[DFT (PBEsol)] AlAsO₄ (aluminum arsenate) (I4̄, No. 82): ΔHf = -1.95 eV/atom [experimental value: AlAsO4 (P3121): formation enthalpy = -1431.1 kJ/mol (298.15 K)]
[DFT (r2SCAN)] LaAg (Cmcm): lowest optical phonon frequency at Γ (imaginary shown as negative) = 60.41 cm⁻¹
[rSCAN] Al₂CuNi (Fm3̄m, No. 225): calculated energy band gap = 0.00 eV
[PBEsol0] CsRbK2OI2 (I4mm): calculated energy band gap = 3.16 eV
[PET-MAD-S 1.6 (machine-learned potential)] ZnCd₄MgTe₆ (P3m1, No. 156): elastic stiffness constant C44 = 9.17 GPa, polycrystalline Poisson's ratio ν (Hill average) = 0.364, longitudinal wave speed cL in a polycrystal = 3.164 km/s, transverse wave speed cT in a polycrystalline solid = 1.463 km/s, Debye temperature from elastic constants = 151.7 K
[WC] Ta₂SbAsO₁₀ (P4̄, No. 81) (remark: doubtful: it includes the strain energy of another functional's geometry): alloy formation enthalpy from the P4/n parent compounds TaAsO₅ and TaSbO₅ = 18.08 meV per atom
[HSE06+D3] GaBNAs (P6̄m2, No. 187), -2% biaxial strain in the (0001) plane: cell volume per atom = 16.0 Å^3/atom
[DFT (PBEsol)] SnGeSi2O8 (C2/m): harmonic average of the effective mass of holes over crystal directions = 1.304 mₑ, modulus of rigidity (Hill average) = 146.2 GPa, VRH Young's modulus = 367.3 GPa, polycrystalline Poisson's ratio ν (Hill average) = 0.256, longitudinal wave speed cL in a polycrystal = 8.918 km/s